First-principles data

DFT-HSE06 gives substitutional Bi on the Mg site in geikielite (MgTiO3) (1 of 8 replaced) a calculated widest gap near the Fermi level of 2.663 eV, a calculated gap between filled and empty levels of 1.243 eV, a net spin moment of the cell of 1 μB and a largest spin moment on one atom of 0.599 μB. When undoped MgTiO3 (R-3) is measured, the band gap is 3.7 eV (298 K).
DFT-r2SCAN predicts that the (11-20) surface of TiCrAlC [P-6m2] (7.3 Å film) (remark: doubtful) has a surface energy of 2.2 J/m2.
DFT-PBEsol predicts that a slab model of the (0001) surface of CoNi2 (approx. thickness: 12 Å, orientation: {111} (parent cubic basis)) has a lattice constant a of 2.452 Å, a mean distance to the nearest neighbour of 2.425 Å and a height between the outermost atoms of 9.924 Å.
DFT-r2SCAN predicts that a neutral As vacancy in Al2BP2As [P3m1] (54-atom cell) has a net spin moment of the cell of 1 μB and a largest spin moment on one atom of 0.183 μB.
HSEsol predicts that the tetragonal BaMg2AuSi (100) surface [I4mm] (d_slab = 4.5 Å) has a calculated band gap of 0.0 eV.
DFT-HSE06 gives orthorhombic FeIr3Ag2Rh10 [Pmm2] (short dopant–dopant distance) a density of states within about 0.4 eV of the Fermi level of 0.763 states/eV per atom, a spin polarisation near the Fermi level of -2.64 % and a largest spin moment on one atom of 3.650 μB.
r2SCAN+rVV10 predicts that a neutral vacant Ni site in tetragonal Pt3NiAl4 [P4/mmm] (32-atom supercell) has a density of states within about 0.4 eV of the Fermi level of 0.365 states/eV per atom.
DFT-r2SCAN gives a neutral Ge self-interstitial in tetragonal BaMg4Ge3 [P4/mmm] (32-atom supercell, elemental reference states) a formation energy of 1.5 eV.